Simulation summary

V_O+NH near the interface of amorphous HfO2 on amorphous In2O3, 2.0 Å into the a-HfO2 from interface 1; DFT-r2SCAN (remark: one site in one model; a metastable level in HSE06; the passivant doesn't stay bonded at the defect; a nearby site is lower; a lower state of another sort isn't counted; includes a wider rearrangement of the stack; the same calculation in HSE06 missed its lab check); Fermi level above the amorphous In2O3 VBM at which charge states +5 and +4 have equal formation energy: 0.08 eV